Simulation summary

crystal & space group & case & functional & result \\
\hline
ScTaPb$_2$Ge$_2$ & C2 & biaxially strained by +4.5% in the (100) plane & GGA-PBE & longest Ge bond length in the first coordination shell 3.155 Å; out-of-plane strain ε$_⊥$ for the (100) orientation -3.017 % \\
ordered GeSe$_{0.5}$S$_{0.5}$ & Pmc2$_1$ & - & rev-vdW-DF2 & longest Ge bond length in the first coordination shell 2.606 Å \\